First-principles data

Task: estimate the r2SCAN meta-GGA result for tetragonal ordered Mg0.25Cd0.5Zn0.25Te (P-42m).
Answer: harmonic mean of the directional hole effective masses 0.292 m₀, arithmetic mean of the Voigt and Reuss shear moduli 16.30 GPa, Hill Young's modulus EH 43.30 GPa, c11 56.20 GPa and c12 35.29 GPa

Q: What does GGA-PBEsol give for B3P2As (P3m1)?
A: The harmonic mean of the directional hole effective masses is 0.264 m₀.

Task: estimate the r2SCAN meta-GGA result for tetragonal K2SeCl4I2 (I4/mmm).
Answer: harmonic mean of the directional hole effective masses 1.078 m₀

Task: estimate the DFT-LDA result for monoclinic C2H3N (P2_1/c) (at a pressure of 3 GPa).
Answer: harmonic mean of the directional hole effective masses 1.913 m₀

Q: What does GGA-PBEsol give for monoclinic ordered Y3Sc0.5Ga0.5N4 (P2/m) (+3% isotropic strain within the (001) plane) (remark: doubtful: the gap is so narrow that the bands may be inverted)?
A: The harmonic mean of the directional hole effective masses is 0.364 m₀.

Q: What does mBJ give for tetragonal BeSc2SiN4 (I-42m)?
A: The harmonic mean of the directional hole effective masses is 1.984 m₀.

Task: estimate the LAK result for rhombohedral CsKInBi (R3m) (at a pressure of 1.5 GPa).
Answer: harmonic mean of the directional hole effective masses 0.574 m₀

Q: What does rev-vdW-DF2 give for tetragonal VNbO5 (P4/nmm)?
A: The harmonic mean of the directional hole effective masses is 2.343 m₀ and the 50th-percentile optical transition energy is 5.276 eV.